{"formula": "GaMo₄Te₄Se₄", "sg": "No. 216", "xc": "DFT (PBE)", "net magnetic moment [μB per atom]": 0.08}
{"formula": "beta1-NiZn", "sg": "No. 123", "xc": "DFT (r2SCAN)", "shear modulus [GPa]": 70.4, "Young's modulus [GPa]": 186}
{"formula": "Li₂Fe₃VO₈", "sg": "No. 38", "xc": "hybrid DFT (HSE06)", "calculated least direct gap [eV]": 3.29, "density [g/cm³]": 4.02}
{"formula": "EuTh2As2", "sg": "Pnma", "xc": "DFT (r2SCAN)", "largest atomic moment [μB]": 6.86, "magnetisation [T]": 0.00, "size of the spin polarisation at Fermi level [%]": 0.0, "lead of parallel spins over the best other order [meV per magnetic atom]": -42}
{"formula": "CsCu₂Cl₃", "sg": "No. 63", "xc": "r2SCAN+rVV10", "density [g/cm³]": 4.15, "energy above competing phases [meV/atom]": 31, "cohesive energy [eV/atom]": 3.37}
{"formula": "Ba2OsH6", "sg": "Fm-3m", "xc": "G0W0 with the Bethe-Salpeter equation (from r2SCAN)", "remark": "estimated for the indirect exciton, with the direct one at 2.80 eV", "calculated optical gap by G0W0 and the Bethe-Salpeter equation [eV]": 2.53}
{"formula": "Y₂MnCo₃", "sg": "No. 194", "xc": "DFT (r2SCAN)", "largest atomic moment [μB]": 3.44, "magnetisation [T]": 0.81, "size of the spin polarisation at Fermi level [%]": 38, "lead of parallel spins over the best other order [meV per magnetic atom]": 41}
{"formula": "AgHgSBr", "sg": "No. 51", "xc": "hybrid DFT (HSE06)", "calculated least direct gap [eV]": 2.73}